DFT results

Compound; Symmetry; System; Functional; Remark; Energy of substitution [eV]
Mg3CdSe4; P-43m; zinc replacing cadmium, on 1 of 8 sublattice sites; DFT-HSE06; doubtful: it includes the strain energy of another functional's geometry; -0.13
HfTiTa2Ge2; I4mm; Nb substituting for Ta, 1 in 10; DFT-r2SCAN; -; -0.18
BaNb2O6; Pbam; germanium replacing oxygen (site 2 of 3), on 1 of 24 sublattice sites; DFT-PBEsol; -; 7.68
Hf3ZrBi2As2; P3m1; P substituting for As (next to 6 Hf), 1 in 8; DFT-PBEsol; -; -0.89